Q: What does PBE give for the (11-20) surface of InGaSb2 [P3m1] (4.5 Å film)?
A: The electron affinity is 3.51 eV.

Measurements on La2O3 (P-3m1) find an electron affinity of 1.9 eV.
Task: estimate the r2SCAN result for the (0001) surface of hexagonal La2O3 [P-3m1] (6.0 Å film).
Answer: electron affinity 1.33 eV

Task: estimate the PBE+D3(BJ) result for a nanosheet of ScSb3SeTe5 [Cm, No. 8] (1 layer) (remark: doubtful).
Answer: electron affinity 4.03 eV

Q: What does PBE+D3(BJ) give for the (001) surface of AlPO4 [P2_1, No. 4] (9.0 Å film)?
A: The electron affinity is 4.03 eV.

Q: What does LAK give for a nanosheet of Ga2TeSe (under +0.5% of biaxial strain in its plane) (remark: doubtful)?
A: The electron affinity is 4.07 eV.

Q: What does LDA give for a nanosheet of Ga3P3H2 [R3m, No. 160] (1 layer) (remark: doubtful)?
A: The electron affinity is 2.45 eV.

Q: What does r2SCAN give for the (11-20) surface of InGa3As2Sb2 [P3m1, No. 156] (4.3 Å film)?
A: The electron affinity is 3.76 eV.

Task: estimate the PBE result for the (11-20) surface of In2CO [R3m, No. 160] (3.7 Å film).
Answer: electron affinity 4.58 eV

Experimentally, InSb (phase not stated) has an electron affinity of 4.59 eV (77 K).
Task: estimate the HSEsol result for the (11-20) surface of wurtzite InSb (9.4 Å film).
Answer: electron affinity 3.77 eV

Task: estimate the PW91 result for the (100) surface of AlB2N3 [I-4m2, No. 119] (6.8 Å film).
Answer: electron affinity 4.02 eV

Task: estimate the LDA result for the (11-20) surface of InGaNSb [R3m, No. 160] (7.8 Å film).
Answer: electron affinity 4.52 eV

Task: estimate the MS2 result for the (001) surface of Ba2HfO4 [I4/mmm, No. 139] (20.4 Å film).
Answer: electron affinity 0.72 eV

Q: What does rev-vdW-DF2 give for the (11-20) surface of GaAlNAs [P3m1, No. 156] (3.6 Å film)?
A: The electron affinity is 3.29 eV.

Q: What does PBEsol give for the (010) surface of InGaAlP3 [Imm2, No. 44] (5.9 Å film)?
A: The electron affinity is 5.00 eV.

Q: What does HSE06@PBE give for the (110) surface of thortveitite-type Y2Si2O7 (5.4 Å film)?
A: The electron affinity is 2.07 eV.

Q: What does r2SCAN+D4 give for a nanosheet of BiSbSe3 [R3m, No. 160] (1 layer) (remark: doubtful)?
A: The electron affinity is 4.84 eV.

Q: What does PBE+D3(BJ) give for a nanosheet of HfSSe [Cm, No. 8] (2 layers)?
A: The electron affinity is 5.08 eV.

Task: estimate the PBE result for the (11-20) surface of wurtzite MgTe (6.9 Å film).
Answer: electron affinity 3.13 eV

Task: estimate the rev-vdW-DF2 result for a nanosheet of HfSTe [P3m1, No. 156] (1 layer) (remark: doubtful).
Answer: electron affinity 4.69 eV

Task: estimate the HSEsol result for the (010) surface of In2GaAs3 [Cc, No. 9] (19.0 Å film).
Answer: electron affinity 4.20 eV

Task: estimate the r2SCAN result for the (100) surface of CaLaAlO4 [I4mm, No. 107] (7.4 Å film).
Answer: electron affinity 1.27 eV

Task: estimate the LDA result for a nanosheet of Sn3SeS5 [R3, No. 146] (1 layer) (remark: doubtful).
Answer: electron affinity 5.49 eV

Task: estimate the PBEsol result for the (100) surface of Ga3PAs2 [Imm2, No. 44] (3.9 Å film).
Answer: electron affinity 3.73 eV

Q: What does PBE+D3(BJ) give for a nanosheet of Hf3ZrS4Se4 [Pm, No. 6] (1 layer)?
A: The electron affinity is 5.16 eV.

In the lab, InP (cubic, F-43m) shows an electron affinity of 4.38 eV.
Q: What does PBEsol give for the (10-10) surface of WZ InP (14.4 Å film)?
A: The electron affinity is 4.22 eV.

Q: What does HSE06@PBE give for the (0001) surface of hexagonal diamond Si [P6_3/mmc, No. 194] (6.3 Å film, hydrogen-capped)?
A: The electron affinity is 3.25 eV.

Q: What does PBEsol give for the (100) surface of GeSiO4 [Cmmm, No. 65] (6.1 Å film)?
A: The electron affinity is 4.95 eV.

Experiment gives SiO2 (phase not stated) an electron affinity of 0.9 eV.
Q: What does PBEsol give for the (0001) surface of α-quartz SiO2 (5.4 Å film)?
A: The electron affinity is 4.83 eV.

Q: What does r2SCAN give for the (110) surface of chalcopyrite MgSnAs2 [I-42d, No. 122] (10.8 Å film)?
A: The electron affinity is 4.34 eV.

Q: What does rev-vdW-DF2 give for a nanosheet of PbO [Pmn2_1, No. 31] (3 layers)?
A: The electron affinity is 2.89 eV.

Task: estimate the PBE+D3(BJ) result for the (100) surface of wurtzite-derived ZnSiN2 (7.9 Å film).
Answer: electron affinity 3.55 eV

Task: estimate the r2SCAN+D3(BJ) result for a nanosheet of SnZnSe2 [R3m, No. 160] (2 layers) (remark: doubtful).
Answer: electron affinity 3.95 eV